Computed values

| compound | symmetry | case | method | remark | substitution energy [eV] |
|---|---|---|---|---|---|
| triclinic HgZnC₄N₄S₄ | P1, no. 1 | P_S, site fraction 1/8 | r²SCAN+D3(BJ)-ATM | doubtful: the cell isn't fully relaxed | 1.59 |
| cubic Tl₂Pt₂O₇ | Fd3̄m, no. 227 | Cd_Tl, site fraction 1/8 | r²SCAN+SOC | doubtful: it includes the strain energy of another functional's geometry | -0.38 |
| tetragonal CdIn₂O₄ | I4₁/amd, no. 141 | Ta_Cd, site fraction 1/4 | PET-OMAD-S (machine-learned potential) | - | -0.72 |
| cubic Pd₃In | Pm3̄m, no. 221 | Sr_In, site fraction 1/8 | DFT-PBEsol | - | 0.61 |
| SrAu2Ag2 | I4/mmm | In substituting for Ag, 1 in 10 | r²SCAN+SOC | doubtful: it includes the strain energy of another functional's geometry | -0.49 |
| tetragonal Pd₅InGe | P4/mmm, no. 123 | Au_Pd (12-fold site), site fraction 1/20 | PET-MAD-S 1.6 (machine-learned potential) | - | 0.41 |
| trigonal SnGe₂STe₂ | P3m1, no. 156 | Al_Ge (next to 3 S and 3 Te), site fraction 1/8 | DFT (LDA) | doubtful: it includes the strain energy of another functional's geometry | -0.35 |
| monoclinic Ag₃BiSe₄ | C2/m, no. 12 | S_Se (next to 4 Ag and 2 Bi), site fraction 1/16 | DFT-r2SCAN | - | 0.09 |
| orthorhombic Hf₃AlN | Cmcm, no. 63 | F_N, site fraction 1/6 | GAM | doubtful: it includes the strain energy of another functional's geometry | 0.04 |
| Ca2Cu3Ga2 | C2/m | Zn substituting for Ga, 1 in 8 | DFT-PBEsol | - | 0.46 |
| Ba2Sc2O5 | Cm | F substituting for O (4-fold site), 1 in 20 | DFT-PBEsol | doubtful: the cell, or its vacuum, may be too small for this result | 0.63 |
| tetragonal YC2 | I4/mmm | Si substituting for C, 1 in 16 | DFT (LDA) | doubtful: it includes the strain energy of another functional's geometry | 1.35 |